Calculated properties

HSE06 + Boltzmann transport with a constant mean free path run on HfCd in P4/nmm, r2SCAN structure (remark: not checked against measurements) finished: orbital MR (B ⊥ I, Bλ = 100 T nm, three-axis average) = 0.93 %, orbital MR (B ⊥ I, Bλ = 1000 T nm, three-axis average) = 41 %, orbital LMR at B × MFP = 100 T nm (mean of three axes) = 0.55 %, orbital LMR at B × MFP = 1000 T nm (mean of three axes) = 19 %
PBEsol + Boltzmann transport with a constant mean free path run on Pt3Ge2 in #63, r²SCAN meta-GGA geometry, axes labelled b, c, a from longest to shortest (remark: not checked against measurements) finished: orbital MR (B ⊥ I, Bλ = 100 T nm, three-axis average) = 1.6 %, orbital MR (B ⊥ I, Bλ = 1000 T nm, three-axis average) = 40 %, orbital LMR at B × MFP = 100 T nm (mean of three axes) = 1.1 %, orbital LMR at B × MFP = 1000 T nm (mean of three axes) = 23 %
r²SCAN + Boltzmann transport with a constant mean free path run on ZrCuGe in Pnma, r2SCAN structure, axes b < a < c (remark: not checked against measurements) finished: orbital MR (B ⊥ I, Bλ = 100 T nm, three-axis average) = 1.7 %, orbital MR (B ⊥ I, Bλ = 1000 T nm, three-axis average) = 45 %, orbital LMR at B × MFP = 100 T nm (mean of three axes) = 1.0 %, orbital LMR at B × MFP = 1000 T nm (mean of three axes) = 27 %
LAK + Boltzmann transport with a constant mean free path run on Cu4BaAs2 in #166, after r2SCAN structural relaxation (remark: not checked against measurements) finished: orbital MR (B ⊥ I, Bλ = 100 T nm, three-axis average) = 1.0 %, orbital MR (B ⊥ I, Bλ = 1000 T nm, three-axis average) = 41 %, orbital LMR at B × MFP = 100 T nm (mean of three axes) = 0.41 %, orbital LMR at B × MFP = 1000 T nm (mean of three axes) = 13 %